When ZrTaNb2Ge2 (P4mm, no. 99) is calculated with r²SCAN (remark: without LO-TO splitting), the maximum zone-center phonon frequency (no LO-TO splitting) is 310 cm-1. We ran HSEsol on MgLa2HfO6 (R-3, no. 148) (remark: without LO-TO splitting) and found that its maximum zone-center phonon frequency (no LO-TO splitting) is 738 cm-1. We ran HSE on RuRh4Al5 (P4/mmm, no. 123) (remark: without LO-TO splitting) and found that its maximum zone-center phonon frequency (no LO-TO splitting) is 428 cm-1. When LaNb2Ru3 (P4/mmm) (+2.4% biaxial strain in the (100) plane) is calculated with GGA-PBEsol (remark: without LO-TO splitting), the maximum zone-center phonon frequency (no LO-TO splitting) is 249 cm-1. We ran HSE on Sr2CdAsSb (Cmc21) (+1% biaxial strain in the (010) plane) (remark: without LO-TO splitting) and found that its maximum zone-center phonon frequency (no LO-TO splitting) is 163 cm-1. We ran GGA-PBEsol on Mg2SeTe (P3m1, no. 156) (at 4.5 GPa) (remark: without LO-TO splitting) and found that its maximum zone-center phonon frequency (no LO-TO splitting) is 327 cm-1. When MgYNO (Pmc21, no. 26) is calculated with GGA-PBEsol (remark: without LO-TO splitting), the maximum zone-center phonon frequency (no LO-TO splitting) is 527 cm-1. We ran GGA-PBEsol on ZnTiN2 (I-42d) (remark: without LO-TO splitting) and found that its maximum zone-center phonon frequency (no LO-TO splitting) is 758 cm-1. We ran HSE06+D3 on TeBr3 (Cm, no. 8) (at 0.5 GPa) (remark: without LO-TO splitting) and found that its maximum zone-center phonon frequency (no LO-TO splitting) is 238 cm-1. We ran HSE on CaAg2In (Fm-3m, no. 225) (at 6 GPa) (remark: without LO-TO splitting) and found that its maximum zone-center phonon frequency (no LO-TO splitting) is 223 cm-1. We ran HSE on CdHgZn2Se4 (P3m1, no. 156) (remark: without LO-TO splitting) and found that its maximum zone-center phonon frequency (no LO-TO splitting) is 224 cm-1. We ran PET-MAD-S 1.6 (machine-learned potential) on LaAl2C2 (P-3m1, no. 164) (remark: without LO-TO splitting) and found that its maximum zone-center phonon frequency (no LO-TO splitting) is 576 cm-1. When Li2CdI4 (Cmmm) is calculated with r²SCAN+D3(BJ) (remark: without LO-TO splitting), the maximum zone-center phonon frequency (no LO-TO splitting) is 270 cm-1. When SrAl2Bi2 (P63/mmc, no. 194) is calculated with r²SCAN (remark: without LO-TO splitting), the maximum zone-center phonon frequency (no LO-TO splitting) is 390 cm-1. We ran PET-MAD-S 1.6 (machine-learned potential) on BaSnF6 (Fm-3m, no. 225) (remark: without LO-TO splitting) and found that its maximum zone-center phonon frequency (no LO-TO splitting) is 592 cm-1. We ran MACE-MPA-0 (machine-learned potential) on V2AlC MAX phase (remark: without LO-TO splitting) and found that its maximum zone-center phonon frequency (no LO-TO splitting) is 532 cm-1.